Crystal & Space group & Functional & Theoretical band gap [eV] \\
\hline
Br4 Nb1 & Cmce & hybrid DFT (HSE06) & 1.3 \\
I9 Y1 & R-3c & hybrid DFT (HSE06) & 2.3 \\
cubic K2PtBr6 & Fm-3m & DFT (r2SCAN) & 1.3 \\
As1 H1 Si1 & R3 & hybrid DFT (HSE06) & 3.0 \\